Simulation summary

| Compound | Symmetry | Case | Method | Remark | Core-level Sb 3d binding-energy shift (relative to the perfect crystal) [eV] |
|---|---|---|---|---|---|
| zinc blende GaSb | F-43m | Va$_{Ga}$–Va$_{Sb}$ pair, charge -2, atom: Sb with 3 Ga at 2.64 Å, 2.3 Å from the defect | PBEsol ΔSCF on r²SCAN geometries | such values missed their lab check, which had only other elements; one k-point can split like atoms by about 0.3 eV | -0.87 |